Computed values

Task: estimate the r2SCAN+rVV10 result for the band of the twist of SiH2 bonded to two Ge (one mode per cell) at the reacting site after the step SiH2(g) → SiH2* (at the two atoms of one dimer (bare Ge and bare Ge)) on bare Si(001) slab with the (2×1) reconstruction (2.4 nm² per periodic cell) (remark: not checked against measurements; this method's intensities are noisy on Si and Ge, and weak ones by twofold or more; the product may have lower forms).
Answer: infrared intensity (per cell, field normal to the surface) 0.0 km/mol

Task: estimate the rev-vdW-DF2 result for the band of the bend of OH bonded to Si (mixed with the Si-O stretch of OH bonded to Si; motion of the slab's own bonds; the lower in wavenumber of 2 such; one mode per cell) at the reacting site before the step O-H* + SiH2I2 → O-SiH2I* + HI on a-SiO₂ terminated by OH at an areal density of 4.1 nm⁻² (1.5 nm² per periodic cell) (remark: not checked against measurements; one small patch, and a learned potential made the glass; less sure, as it couples to atoms that were held).
Answer: infrared intensity (per cell, field normal to the surface) 20 km/mol

Q: What does r2SCAN+rVV10 give for the band of the bend of CH bonded to two C and Hf (mixed with the C-C stretch of CH bonded to two C and Hf; the 3rd highest in wavenumber of 5 such; 2 modes per cell) at the reacting site after the step N-H* + HfCp(NMe2)3 → N-Hf(C5H5)(NMe2)2* + HNMe2 on β-Si3N4(0001) with 6.0 NH2 and 6.0 NH per nm² (1.5 nm² cell) (remark: not checked against measurements; the product may have lower forms)?
A: The infrared intensity (per cell, field normal to the surface) is 11 km/mol.